DFT results

r2SCAN gives K4ZnAsP (space group R3m, #160) a lattice parameter a of 5.683 Å, a unit-cell edge length c of 26.48 Å, a D_calc of 2.204 g/cm^3, an average nearest-neighbor distance ⟨d_NN⟩ of 2.862 Å, a minimum distance from Zn to its nearest neighbors of 2.192 Å and a longest Zn–X distance (X = first-shell neighbor) of 2.289 Å. PBE+U predicts that Sr2Ca2Mn9O17 (space group C2) has a lattice parameter a of 10.79 Å, a lattice parameter b of 6.187 Å, a unit-cell edge length c of 11.62 Å and a β angle of the conventional unit cell of 98.90 °. PBEsol predicts that Pt3Zn3Sn2 (space group P-6m2, #187) (+1.5% biaxial strain parallel to (0001)) has a lattice parameter a of 6.150 Å, a unit-cell edge length c of 4.103 Å, a D_calc of 12.59 g/cm^3, an average nearest-neighbor distance ⟨d_NN⟩ of 2.677 Å, a minimum distance from Sn to its nearest neighbors of 2.749 Å and a longest Sn–X distance (X = first-shell neighbor) of 3.081 Å. PBE+D3(BJ) predicts that MoReS2Se2 (space group P-6m2, #187) has a lattice parameter a of 3.260 Å, a unit-cell edge length c of 12.16 Å, a D_calc of 7.479 g/cm^3 and an average nearest-neighbor distance ⟨d_NN⟩ of 2.458 Å. PBE predicts that In2GaAlO6 (space group P-6m2, #187) (-0.75% biaxial strain parallel to (0001)) has a lattice parameter a of 3.304 Å, a unit-cell edge length c of 12.20 Å, a D_calc of 6.079 g/cm^3, an average nearest-neighbor distance ⟨d_NN⟩ of 1.983 Å, a minimum distance from Ga to its nearest neighbors of 1.907 Å and a longest Ga–X distance (X = first-shell neighbor) of 2.009 Å. PBEsol predicts that SrHfTa2O8 (space group Cm, #8) (+0.75% biaxial strain parallel to (001)) has a lattice parameter a of 15.19 Å, a lattice parameter b of 3.894 Å, a unit-cell edge length c of 5.609 Å, a D_calc of 7.629 g/cm^3, an average nearest-neighbor distance ⟨d_NN⟩ of 1.976 Å and a minimum distance from O to its nearest neighbors of 1.832 Å. rev-vdW-DF2 gives Si5C4Ge (space group R3m, #160) a lattice parameter a of 3.059 Å, a unit-cell edge length c of 46.96 Å, a D_calc of 3.418 g/cm^3 and an average nearest-neighbor distance ⟨d_NN⟩ of 1.944 Å. PBEsol gives PdNiGe2 (space group P21/m, #11) (-3% biaxial strain parallel to (010)) a lattice parameter a of 5.355 Å, a lattice parameter b of 3.658 Å, a unit-cell edge length c of 5.808 Å, a D_calc of 9.060 g/cm^3, an average nearest-neighbor distance ⟨d_NN⟩ of 2.375 Å and a minimum distance from Ge to its nearest neighbors of 2.312 Å.